Computed values

We ran DFT-r2SCAN on Cd2OSe (100) (space group Cmc2_1, orthorhombic) (9.3 Å thick layer) and found that its mean distance to the nearest neighbour is 2.255 Å, its distance between the film's outermost nuclei is 8.132 Å and its shortest distance between two atoms is 2.011 Å. When Cu replacing Ni (Cu(Ni)) in Ni-Ag-Sn compound Ni2AgSn4 (space group R-3m, rhombohedral) (1/8 substitution) is calculated with DFT-r2SCAN, the substitution energy is 0.67 eV. We ran DFT-HSE06 on the (100) facet of Ca-Mg-Cu compound CaMg2Cu4 (space group I4/mmm, tetragonal) (9.9 Å thick layer) (remark: doubtful: it includes the strain energy of another functional's geometry) and found that its surface energy is 1.11 J/m2. When the Ba-Ag-Zn compound Ba2AgZn7 (space group P-4m2, tetragonal) is calculated with optB88-vdW, the density of states within about 0.4 eV of the Fermi level is 0.592 states/eV per atom. We ran DFT-r2SCAN on the (001) facet of yttrium silver selenide YAgSe2 (space group P-42_1m, tetragonal) (4.3 Å thick layer) and found that its ionization potential is 6.10 eV. When the (100) facet of calcium tin oxide Ca2SnO4 (space group Pbam, orthorhombic) (14.3 Å thick layer) is calculated with DFT-HSE06, the surface energy is 1.67 J/m2. When Al2SiSe (110) (space group I-42d, tetragonal) (4.0 Å thick layer) is calculated with MS-PBEl, the electron affinity is 3.71 eV. When a neutral B vacancy (V(B)) (site 3 of 3) in uranium ruthenium boride URuB4 (space group Cmmm, orthorhombic) (24-site supercell) is calculated with DFT-HSE06, the density of states within about 0.4 eV of the Fermi level is 0.448 states/eV per atom. When YGe2NbO6 (space group Amm2) is calculated with DFT-HSE06, the volume is 15.2 Å³/atom. When the (100) surface of RuIr5 (space group Cmmm) (3.8 Å film) is calculated with DFT-HSE06, the work function is 5.69 eV. We ran PET-OMat-S (machine-learned potential) on the (110) surface of Mn2FeAs (space group F-43m) (10.0 Å film) and found that its surface energy is 1.41 J/m2. We ran DFT-HSE06 on the Sc-Hf-Al-Ga compound Sc3Hf9Al22Ga2 (space group P1, triclinic) (mid pair) (remark: doubtful: it includes the strain energy of another functional's geometry) and found that its interaction energy of the pair (negative for attraction) is -0.007 eV.